Calculated properties

| Formula | Case | Functional | Result |
|---|---|---|---|
| intermediate complex in the ligand exchange Rh(CH<sub>2</sub>CHCH<sub>2</sub>)<sub>3</sub> + Zn(C<sub>2</sub>H<sub>5</sub>)<sub>2</sub> → Rh(CH<sub>2</sub>CHCH<sub>2</sub>)<sub>2</sub>(C<sub>2</sub>H<sub>5</sub>) + Zn(CH<sub>2</sub>CHCH<sub>2</sub>)(C<sub>2</sub>H<sub>5</sub>) in the gas phase | 2S+1 = 1, bonds present: old and new, off-path structure | ωB97X-D3(BJ) | rhodium–carbon distance for the bond that the reaction cleaves 2.12 Å; Mayer bond order of the Rh–C bond broken in the reaction 1.51; zinc–carbon distance for the bond that the reaction cleaves 2.32 Å; Mayer bond order of the Zn–C bond broken in the reaction 0.28; Rh–C distance (bond formed in the reaction) 2.20 Å; Mayer bond order of the Rh–C bond formed in the reaction 0.65 |
| vapor-phase protolysis CpRh(CH2=CH2)2 + PH<sub>3</sub> → Rh(C<sub>2</sub>H<sub>4</sub>)<sub>2</sub>(PH<sub>2</sub>) + CpH | - | ωB97X-D3(BJ) | Rh–C interatomic distance for the bond that reacts in the first reactant 2.20 Å; BO_Mayer(Rh–C) of the reacting bond in reactant 1 1.83; Hirshfeld charge of Rh in the first reactant 0.37 e; bond distance d(H–P) (reactant 2, reacting bond) 1.42 Å; Mayer bond index for the H-P bond that reacts in the second reactant 0.98 |
| reactant complex of the gas-phase ligand exchange Rh(EtCp)(chd) + AlCl3 → Rh(chd)Cl + Al(EtCp)Cl2 | singlet; chd: 1,3-cyclohexadiene | ωB97X-D3(BJ) | rhodium–carbon distance for the bond that the reaction cleaves 2.23 Å; Mayer bond order of the Rh–C bond broken in the reaction 1.57; aluminum–chlorine distance for the bond that the reaction cleaves 2.11 Å; Mayer bond order of the Al–Cl bond broken in the reaction 1.15; Rh–Cl distance (bond formed in the reaction) 5.13 Å; Mayer bond order of the Rh–Cl bond formed in the reaction 0.00 |
| transition state of the gas-phase protolysis Rh(cod)Cp + PH3 → Rh(PH2)(cod) + CpH | singlet path; cod: 1,5-cyclooctadiene | ωB97X-D3(BJ) | length of the breaking Rh–C bond 2.29 Å; MBO of the breaking Rh–C bond 0.67; length of the breaking H–P bond 1.71 Å; MBO of the breaking H–P bond 0.46; distance between the Rh and P atoms of the bond being made 2.28 Å; MBO of the forming Rh–P bond 0.83 |